Computed values

Ga<sub>2</sub>In<sub>8</sub>PNAs<sub>8</sub> (space group C2) / HSE06 (remark: doubtful: it includes the strain energy of another functional's geometry) / enthalpy of mixing ΔH<sub>mix</sub> from the Imm2 end members In<sub>4</sub>GaPAs<sub>4</sub> and In<sub>4</sub>GaNAs<sub>4</sub>: -8.985 meV per atom